With DFT (r2SCAN), we obtain for La11AgAl6B60 (space group P4/mmm) a specific surface energy of the easiest face in its most favourable termination of 0.75 J/m^2, a Φ (lowest-energy face, lowest-energy termination) of 4.40 eV and an Al fraction of the lowest-energy surface in top view of 76 %.

With r2SCAN+rVV10, we obtain for CsPt3CdIn4 (space group P-4m2) a specific surface energy of the easiest face in its most favourable termination of 0.17 J/m^2 and a Φ (lowest-energy face, lowest-energy termination) of 1.52 eV.

With DFT (r2SCAN), we obtain for Sc4CO3 (space group I4/mmm) a specific surface energy of the easiest face in its most favourable termination of 1.25 J/m^2.

Calculations on CaY14HfON15 (space group P4/mmm) with r2SCAN+rVV10 yield a specific surface energy of the easiest face in its most favourable termination of 0.92 J/m^2 and a Φ (lowest-energy face, lowest-energy termination) of 1.28 eV.

Calculations on Fe8Pt (space group I4/mmm) (element: Pt) with DFT (r2SCAN) yield a specific surface energy of the easiest face in its most favourable termination of 2.28 J/m^2.

With DFT (r2SCAN), we obtain for CaW4Ru45Os6 (space group P-6m2) a specific surface energy of the easiest face in its most favourable termination of 1.25 J/m^2.

With DFT (r2SCAN), we obtain for BaThSc2IrGeN (space group P4/nmm) a specific surface energy of the easiest face in its most favourable termination of 0.21 J/m^2 and a Φ (lowest-energy face, lowest-energy termination) of 1.51 eV.

Calculations on Sc8ZrN9 (space group I4/mmm) with DFT (r2SCAN) yield a specific surface energy of the easiest face in its most favourable termination of 1.41 J/m^2.

Calculations on Zr5O4 (space group I4/m) with DFT (r2SCAN) yield a specific surface energy of the easiest face in its most favourable termination of 1.07 J/m^2 and a Φ (lowest-energy face, lowest-energy termination) of 2.97 eV.

With DFT (r2SCAN), we obtain for Mn5AlB4 (space group Pmmm) (element: Al) a specific surface energy of the easiest face in its most favourable termination of 1.83 J/m^2.

Calculations on Ca5Si4B30 (space group Amm2) with DFT (r2SCAN) yield a specific surface energy of the easiest face in its most favourable termination of 1.61 J/m^2 and a Si fraction of the lowest-energy surface in top view of 18 %.

With DFT (r2SCAN), we obtain for Ba3Sc2Cu6Cd2O5 (space group Pmm2) a specific surface energy of the easiest face in its most favourable termination of 0.45 J/m^2.

Calculations on Sr8La4Cu3O6N6 (space group Immm) with DFT (r2SCAN) yield a specific surface energy of the easiest face in its most favourable termination of 0.58 J/m^2.

Calculations on SrCa3Y2Hf8Cu3Te6 (space group I4/mmm) with DFT (r2SCAN) yield a specific surface energy of the easiest face in its most favourable termination of 0.34 J/m^2 and a Φ (lowest-energy face, lowest-energy termination) of 2.96 eV.

With DFT (r2SCAN), we obtain for KNa2LaPd6B2 (space group P6/mmm) a specific surface energy of the easiest face in its most favourable termination of 0.30 J/m^2 and a Φ (lowest-energy face, lowest-energy termination) of 2.59 eV.

With r2SCAN+rVV10, we obtain for BaTa18Mo16As4 (space group P4/mmm) a specific surface energy of the easiest face in its most favourable termination of 0.86 J/m^2 and a Φ (lowest-energy face, lowest-energy termination) of 2.06 eV.